Simulation summary

- InPdK (space group F-43m, no. 216), at 1.5 GPa: GGA-PBE near-Fermi-level density of states (DOS, window half-width ≈ 0.2 eV) 0.519 states/eV per atom, average Fermi velocity 5.115 10⁵ m/s
- Sb4P3As (space group Amm2, no. 38), on the lattice of In4P3As: GGA-PBEsol near-Fermi-level density of states (DOS, window half-width ≈ 0.2 eV) 0.436 states/eV per atom